Computed values

Q: What does r2SCAN+rVV10//rev-vdW-DF2 give for the cleavage of HCOOH* into CHOH* and O* on the (10-15) face of ruthenium predosed with 2.4 Me-amd per square nanometre (1.69 nm² cell, Me-amd: N,N'-dimethylacetamidinate) (remark: the same calculation in rev-vdW-DF2 missed its lab check on clean surfaces' barriers; the clean surface was searched harder than the layer; the clean surface's cell may differ in width)?
A: The transition-state energy relative to that on the clean surface, both referenced to the gas phase is 0.35 eV.

Q: What does r2SCAN+rVV10//rev-vdW-DF2 give for the reaction RhF6* → RhF5* + F* on Rh(111) precovered with 6.0 NH per nm² (1.01 nm² cell) (remark: the same calculation in rev-vdW-DF2 missed its lab check on clean surfaces' barriers; the layer rearranges into a higher form than its reference, and a lower one may exist; the slab's lower magnetic state isn't used; it binds differently on the clean surface)?
A: The transition-state energy relative to that on the clean surface, both referenced to the gas phase is -0.23 eV.